Within r²SCAN molecular dynamics, one impact of a neutral 50 eV Ar atom on Si(100)-(2×1), with one Cl on each dimer atom (incident at 75° from the normal, on a line that passes 0.97 Å from Cl 1.9 Å above the top and 0.70 Å from Cl 1.9 Å above the top, slab at 0 K, depths below the host's highest atom, negative above it) (remark: one trajectory, not a mean) is found to have a projectile kinetic energy at 0.8 fs of 50.02 eV, a projectile kinetic energy at 5 fs of 50.03 eV, a projectile kinetic energy at 9.2 fs of 50.03 eV, a projectile kinetic energy at 13.4 fs of 50.03 eV, a projectile kinetic energy at 17.6 fs of 50.06 eV and a projectile kinetic energy at 21.7 fs of 50.04 eV.
Within r²SCAN molecular dynamics, one impact of a neutral 6.8 eV Xe atom on pristine Pt(111) (impact at 30° to the surface normal on a slab at 0 K, incoming line at perpendicular distances of 2.00 and 1.15 Å from two uppermost Pt atoms, depth positive below the highest host atom and negative above) (remark: one trajectory, not a mean) is found to have a projectile kinetic energy at 160.7 fs of 2.44 eV, a projectile kinetic energy at 190.7 fs of 2.91 eV, a projectile kinetic energy at 220.7 fs of 3.01 eV, a projectile kinetic energy at 280.7 fs of 2.95 eV and a projectile kinetic energy at 310.7 fs of 2.92 eV.
Within r²SCAN molecular dynamics, one impact of a neutral 25 eV He atom on pristine W(100) (0° off-normal, 0 K slab, initial line of flight 0.70 Å from W in the top layer and 1.57 Å from W at z = 1.5 Å, depth z positive into the slab from the outermost host atom) (remark: one trajectory, not a mean) is found to have a projectile kinetic energy at 0.4 fs of 24.97 eV, a projectile kinetic energy at 2.2 fs of 24.90 eV, a projectile kinetic energy at 4.1 fs of 24.74 eV, a projectile kinetic energy at 6 fs of 23.69 eV, a projectile kinetic energy at 8.1 fs of 12.29 eV and a projectile kinetic energy at 8.6 fs of 9.94 eV.
Within r²SCAN molecular dynamics, one impact of a neutral 25 eV Ar atom on pristine monoclinic HfO$_2$(-111) (incident at 90° to the surface plane, undeflected path 0.83 Å from O and 1.46 Å from Hf, respectively 1.0 and 1.5 Å beneath the highest host atom, depth positive below that atom, target temperature 0 K) (remark: one trajectory, not a mean) is found to have a projectile kinetic energy at 37.7 fs of 2.14 eV, a projectile kinetic energy at 53.6 fs of 2.74 eV, a projectile kinetic energy at 78.8 fs of 1.49 eV, a projectile kinetic energy at 102.8 fs of 1.78 eV, a projectile kinetic energy at 144.8 fs of 1.87 eV and a projectile kinetic energy at 165.8 fs of 1.87 eV.
One impact of a neutral 15 eV Ar atom on single MoS$_2$ sheet (θ$_i$ = 0° from the normal, aim point 0.1 Å off the center of the widest top-layer gap, impact parameter b = 1.73 Å (top S) and 1.87 Å (top S), T$_{slab}$ = 0 K, depth = 0 at the topmost host atom, positive downward) was studied in r²SCAN molecular dynamics (remark: one trajectory, not a mean), where its projectile kinetic energy at 1.3 fs equals 15.02 eV, its projectile kinetic energy at 8.9 fs equals 14.87 eV, its projectile kinetic energy at 16.7 fs equals 13.88 eV, its projectile kinetic energy at 25 fs equals 10.33 eV, its projectile kinetic energy at 33.2 fs equals 5.00 eV and its projectile kinetic energy at 39 fs equals 2.24 eV.
Within r²SCAN molecular dynamics, one impact of a neutral 25 eV Ar atom on rearranged a-Si$_3$N$_4$ + F + NH system (incident along the normal, aimed at a point 0.1 Å from the middle of the widest gap between the top atoms, on a line that passes 0.24 Å from H 1.7 Å below the top and 0.37 Å from N 2.5 Å below the top, slab at 0 K, depths below the host's highest atom, negative above it) (remark: the total energy wasn't well conserved; one trajectory, not a mean; a learned potential made the glass) is found to have a projectile kinetic energy at 1.2 fs of 25.05 eV, a projectile kinetic energy at 7.1 fs of 24.98 eV, a projectile kinetic energy at 13 fs of 23.88 eV, a projectile kinetic energy at 19.7 fs of 17.46 eV, a projectile kinetic energy at 24.3 fs of 10.84 eV and a projectile kinetic energy at 27.8 fs of 7.09 eV.
One impact of a neutral 5 eV Ar atom on (0001) plane of graphite (impact at 60° to the surface normal on a slab at 0 K, incoming line at perpendicular distances of 1.79 and 1.37 Å from two uppermost C atoms, depth positive below the highest host atom and negative above) was studied in r²SCAN molecular dynamics (remark: the total energy wasn't well conserved; one trajectory, not a mean), where its projectile kinetic energy at 1.3 fs equals 5.03 eV, its projectile kinetic energy at 15.6 fs equals 4.99 eV, its projectile kinetic energy at 28.6 fs equals 4.82 eV, its projectile kinetic energy at 41.6 fs equals 4.46 eV, its projectile kinetic energy at 57.2 fs equals 3.80 eV and its projectile kinetic energy at 59.8 fs equals 3.71 eV.